Calculated properties

crystal  case  functional  remark  thermochemical threshold at 0 K [eV]
gas-phase ion-pair formation e⁻ + RhCp(CO)(NMe3) → RhCp(CO)⁻ + NMe3⁺ + e⁻  -  r2SCAN-D4//ωB97X-D3(BJ)  not checked against measurements  7.32
dissociative electron attachment to gas-phase NbOBr3 yielding O⁻ and NbBr3  -  r2SCAN-D4//ωB97X-D3(BJ)  not checked against measurements  6.16
gas-phase ion-pair formation e⁻ + dmp → (CH3)2NCH2CH2⁺ (rearranged) + CH2⁻ + e⁻  parent molecule: 3-dimethylaminopropyl radical  B2GP-PLYP-D3(BJ)//ωB97X-D3(BJ)  not checked against measurements  8.22
gas-phase dissociative ionization e⁻ + VO(OiPr) → V(OiPr)⁺ + O + 2 e⁻  -  PBE0-D3(BJ)//ωB97X-D3(BJ)  not checked against measurements  12.53